crystal & case & functional & remark & segregation energy from the fifth atomic layer to the top atomic layer (negative if favourable) [eV] & segregation energy from the fifth atomic layer to the second atomic layer (negative if favourable) [eV] & segregation energy from the fifth atomic layer to the third atomic layer (negative if favourable) [eV] & segregation energy from the fifth atomic layer to the fourth atomic layer (negative if favourable) [eV] \\
\hline
clean GaN(11-20) & neutral P atom on N's site, 1.14 nm² cell & rev-vdW-DF2//r2SCAN+rVV10 & r2SCAN+rVV10 missed its lab check & -2.53 & -0.39 & -0.23 & -0.06 \\
clean GaN(11-20) & neutral Y atom on Ga's site, 1.14 nm² cell & rev-vdW-DF2//r2SCAN+rVV10 & r2SCAN+rVV10 missed its lab check & -1.68 & -0.26 & -0.14 & 0.04 \\
unpassivated clean GaN(11-20) surface & neutral Be atom on Ga's site, 1.14 nm² surface cell & r2SCAN+rVV10 & this method missed its lab check; may include the trapping of the dopant's carrier & -1.11 & -0.41 & -0.08 & -0.03 \\